First-principles data

r2SCAN+rVV10 gives the reaction Ge-Se + H2S → Ge-SH + H-Se of one molecule with one Ge-Se bond in GeSe2 (amorphous) (at one 2.4 Å bond picked for a low transition state, with the attacked Ge bonded to 4 Se, and the leaving Se to 2 Ge at an angle of 81° to the bond, at the transition state) (remark: a learned potential made the glass) a magnitude of the imaginary frequency with all other glass atoms fixed of 188 cm-1, a separation between the Ge under attack and the departing Se of 3.01 angstrom, a Ge–S_mol distance at the attacked Ge of 2.47 angstrom, an interatomic distance between the reacting molecule's S and the migrating H of 1.47 angstrom and a distance between the leaving-group selenium and the transferring hydrogen of 1.99 angstrom.